Simulation summary

CdPbHg6Se8 (space group No. 6)
functional: PBEsol
mixing energy relative to CdHg3Se4 and PbHg3Se4 in the Pmn21 structure: 4.518 meV/atom

InGeS3 (space group No. 12), freestanding sheet, 2 monolayers
functional: r²SCAN+D3(BJ)
avg. NN distance r_NN: 2.311 Å
vertical height h between the lowest and highest atoms: 18.76 Å
average layer spacing d_avg: 10.17 Å